First-principles data

Compound & Method & Remark & Result \\
\hline
reaction Ru(Cp)* → Ru(cyclo[CCHCHCHCH])* + H* on Ru(10-15) & harmonic transition-state theory on RPBE//rev-vdW-DF2 & the barrier may be far too high, as the path may not begin at the reactant's lowest pose & lg(k_fwd/s⁻¹) at 200 °C 4.3; lg(k_fwd/s⁻¹) at 300 °C 5.9; lg(k_fwd/s⁻¹) at 400 °C 7.0; log10 of the reverse rate constant in s⁻¹ at 300 °C, per site at unit coverages 6.7 \\
SiI3OCH(CH3)2(ads) → SiI2OCH(CH3)2(ads) + I(ads) on Si-terminated C54-phase TiSi2(111) & harmonic transition-state theory on rev-vdW-DF2 & this method missed its lab check on barriers & lg(k_fwd/s⁻¹) at 200 °C 10.3; lg(k_fwd/s⁻¹) at 300 °C 10.7; lg(k_fwd/s⁻¹) at 400 °C 11.0; log10 of the reverse rate constant in s⁻¹ at 300 °C, per site at unit coverages -0.3; log10 of the reaction probability per gas-surface collision at 300 °C -0.7 \\